Computed values

crystal  case  theory  formation energy with the Fermi level at midgap [eV]
corundum (aluminium oxide)  Hf_Al, growth conditions giving the lowest defect formation energy  r2SCAN with HSE06 band edges  1.20